First-principles data

When Zr4Zn2N [Fd-3m, No. 227] is calculated with r2SCAN, the compression modulus is 136 GPa. We ran r²SCAN+U+rVV10 on Cr3Ge2O7Cl3 (11-20) [R3m, No. 160] and found that its γ_surf is 0.99 J/m².